DFT results

compound, space group, system, functional, remark, result
a free-standing (100) film of 6 cation layers cut from antipolar orthorhombic (Pbca) ZrO2, -, "indexed on a 10.1 × 5.3 × 5.1 Å cell, with 1 H2O taken up on each face per 27 Å² cell", one-shot HSE06 on r2SCAN+rVV10 orbitals and geometries, not checked against measurements, total energy referenced to the bulk monoclinic (P21/c) crystal and isolated H₂O molecules at T = 0 K 267.1 meV per cation; ΔE_bulk of the parent phase relative to the m-phase (P21/c) 54.5 meV per cation
"12-cation-layer α-Al₂O₃(101̄0) slab (corundum, R3̄c) in vacuum", -, "hkl in the 4.8 × 4.8 × 13.0 Å cell setting, 3 HCl/62 Å² adsorbed on each face", r2SCAN+rVV10, not checked against measurements, "distance between cation planes 1 and 2, counting inward from the surface (average of top and bottom faces) 1.238 Å; distance between cation planes 2 and 3, counting inward from the surface (average of top and bottom faces) 1.430 Å; distance between cation planes 3 and 4, counting inward from the surface (average of top and bottom faces) 1.352 Å; distance between cation planes 4 and 5, counting inward from the surface (average of top and bottom faces) 1.381 Å; distance between cation planes 5 and 6, counting inward from the surface (average of top and bottom faces) 1.366 Å; distance between cation planes 6 and 7, counting inward from the surface (average of top and bottom faces) 1.375 Å"
wurtzite-phase ZnO(0001) ALD starting surface with 5.6 bridging hydroxyls (OH) per nm², -, "reaction O-H* + HfCl4 → O-HfCl3* + HCl (first ligand exchange), cell cross-section 1.08 nm² parallel to the surface", ωB97M-V//r2SCAN+rVV10, not checked against measurements; the polar slab has an unscreened field, "reaction energy ΔE, separated reactants → separated products -2.10 eV; E_rxn at the most stable site found (separated products vs. separated reactants) -2.40 eV"
gaseous Mo(CO)5, -, name: pentacarbonylmolybdenum, r2SCAN-D4//ωB97X-D3(BJ), not checked against measurements, vertical electron affinity 1.86 eV; EA_ad 2.14 eV; vertical electron detachment energy of the anion 2.26 eV
Pnma Rh2Si(010) roughened by 0.5 monolayer of its own atoms on random lattice sites, -, "mean of 2 samples, 80 Å² surface cell", LAK + Boltzmann transport, the same calculation in r2SCAN missed its lab check on pure metals; a wider cell would probably scatter more, "complement of the specularity parameter, 1 - p (0 for specular scattering) 0.709; surface-scattering contribution to the resistivity–thickness product per surface, thick-film limit, averaged over current directions 16.99 μΩ cm nm; surface-scattering contribution to the resistivity–thickness product per surface, thick-film limit, current along [100] 22.54 μΩ cm nm; surface-scattering contribution to the resistivity–thickness product per surface, thick-film limit, current along [001] 11.44 μΩ cm nm"
the reaction SiH3CH3* → CH3* + SiH3* on Sc/Si-terminated ScSi(010) (axes c < a < b), -, -, harmonic transition-state theory on r2SCAN+rVV10//rev-vdW-DF2, the same calculation in rev-vdW-DF2 missed its lab check on barriers, log10 of the rate constant of the forward reaction in s⁻¹ at 200 °C 6.7; log10 of the rate constant of the forward reaction in s⁻¹ at 300 °C 7.9; log10 of the rate constant of the forward reaction in s⁻¹ at 400 °C 8.7; reactive sticking coefficient at 300 °C (log10) 0.0
a-HfO₂ (6.7 OH/nm²), -, "full inhibitor layer of imidazole (bound by imidazole + OH* → C3H3N2* + H2O), surface cell area 1.19 nm², 3.3 molecules nm⁻²", ωB97M-V//r2SCAN+rVV10, r2SCAN+rVV10 missed its lab check on layers' densities and losses; one patch of a glass that a learned potential made; the full layer is unfavourable at 200 °C and 100 Pa, "mean reaction energy, ΔE_rxn, per molecule 0.18 eV; adsorption reaction energy of the weakest-bound molecule in the layer (negative = exothermic) 0.38 eV"
gas-phase reaction MoOCl4 + SiH3OH → MoO(OSiH3)Cl3 + HCl, -, "second reactant: a molecular model of a lone silanol, in its smallest model; surface modeled: silica", transition-state theory with Eckart tunneling on CCSD(T)//ωB97X-D3(BJ), "not checked against measurements; its basis overbinds saddles with such heavy atoms, so the barrier is probably too low", log10 of the high-pressure-limit rate constant (cm³ molecule⁻¹ s⁻¹) at 100 °C -16.7; log10 of the high-pressure-limit rate constant (cm³ molecule⁻¹ s⁻¹) at 200 °C -16.3; log10 of the high-pressure-limit rate constant (cm³ molecule⁻¹ s⁻¹) at 300 °C -15.9; log10 of the high-pressure-limit rate constant (cm³ molecule⁻¹ s⁻¹) at 400 °C -15.7
cubic gallium arsenide, -, "interstitial carbon atom (Cᵢ), charge 0, spin 1, about Cs symmetry, nucleus: As with 4 Ga at 2.42 to 2.46 Å, 4.91 Å from the atom with the most spin, mean of 2 alike", HSE06, -, ⁷⁵As NQCC 16.4 MHz; nuclear quadrupole coupling asymmetry η 0.76; net unpaired spin inside the atomic Voronoi polyhedron 0.029 electrons; atomic s spin population ρ_s (PAW sphere) 0.003 electrons; N_p↑ − N_p↓ in the atom's PAW sphere 0.012 electrons; d-orbital spin population in the atom's PAW sphere 0.001 electrons
copper dialuminide, I4/mcm, "P trapped at a vacancy of Cu, P coordination: 2 Cu + 8 Al, incl. E_f of the Cu vacancy, μ_P from P2(g), μ_Cu from elemental Cu", RPBE on rescaled r2SCAN geometries, not checked against measurements, solution energy E_sol excluding zero-point energy 0.11 eV; E_sol incl. r2SCAN ZPE 0.12 eV
CH₂NH(a) → CHNH(a) + H(a) on TiN(100)-N/Ti, -, -, rev-vdW-DF2, not checked against measurements, ΔE of reaction with adsorbates at infinite separation 0.72 eV
surface reaction Mo(NH₂)Br₃(ads) → Mo(NH)Br₃(ads) + H(ads) on the Mo/N-terminated (001) plane of β-Mo₂N, -, -, RPBE//rev-vdW-DF2, this method puts whole depositions too far uphill; the program warned about an electronic state, ΔE of reaction with adsorbates at infinite separation 0.11 eV
gaseous Sn(NMe2)(OiPr)3, -, -, PBE0-D3(BJ), -, molecular dipole moment 0.91 D; HOMO level -6.31 eV; computed E_gap (HOMO-LUMO) 5.61 eV; zero-point energy (ZPE) 987.2 kJ mol⁻¹; S° at T = 298 K 668 J/(mol K); strongest IR band position (harmonic) 995 cm-1
a-SiO₂ with 4.1 OH/nm², -, "etch step (*O)2Si(OH)2 + HF(g) + H2O(g) → (*O)2SiF(OH) + H2O(g) + H2O(g) (HF replacing OH, with H2O as the proton's relay), Si site with initial Si–O bond lengths of 1.60, 1.63, 1.64 and 1.64 Å, cell area 1.45 nm²", ωB97M-V//r2SCAN+rVV10, "not checked against measurements; one patch of a glass that a learned potential made; one site of one small amorphous model; the surface is metastable, as it has a lower form", "ΔE_co-ads of the two molecules prior to reaction (negative means binding) -1.28 eV; overall reaction energy, separated reactants to separated products -0.24 eV; reaction energy ΔE = E(separated products) − E(separated reactants), best site found -0.29 eV; ΔE_rxn (separated reactants → adsorbed products, before desorption) -1.09 eV; E_des,total (both gaseous products) 0.85 eV"
gaseous NHBr2, -, name: dibromoamine, binary-encounter-Bethe (BEB) theory on Hartree-Fock orbitals with an ωB97M-V threshold, not checked against measurements, total electron impact ionisation cross-section at 10 eV 0.0205 Å²; total electron impact ionisation cross-section at 12 eV 0.428 Å²; total electron impact ionisation cross-section at 15 eV 1.87 Å²; total electron impact ionisation cross-section at 20 eV 4.26 Å²; total electron impact ionisation cross-section at 30 eV 7.28 Å²; total electron impact ionisation cross-section at 50 eV 9.56 Å²
reaction CHCHC(C)O* + O* → CCHC(C)O* + OH* on the Mo(321) surface, -, -, harmonic transition-state theory on optB88-vdW//rev-vdW-DF2, the same calculation in rev-vdW-DF2 missed its lab check on barriers, "log10 of the forward rate constant in s⁻¹ at 200 °C, per site at unit coverages 0.1; log10 of the forward rate constant in s⁻¹ at 300 °C, per site at unit coverages 2.4; log10 of the forward rate constant in s⁻¹ at 400 °C, per site at unit coverages 4.0; log10(k_rev/s⁻¹) at 300 °C, per site at unit coverages 6.0"